First-principles data

Within r²SCAN ΔSCF on r²SCAN+rVV10 geometries, an O atom (bonded to H and C, and to Si of the surface) of intact adsorbed BuOH on SiO2 (amorphous, dried, strained and exposed Si, free OH: 1.4/nm²) (adsorbate coverage of 0.69 per nm²) (remark: its lab check passed, but had no case like this; one small patch, and a learned potential made the glass; the surface is metastable, as it has a lower form) is found to have an O 1s binding energy (referenced to the vacuum level of the adsorbate-free surface, calibrated to one measured line) of 541.03 eV, an O 1s relative binding energy (substrate line set to zero) of 2.86 eV, an initial-state contribution to the substrate-referenced oxygen 1s binding-energy shift of 2.67 eV and a relaxation contribution to the O 1s chemical shift with respect to the substrate peak of 0.19 eV.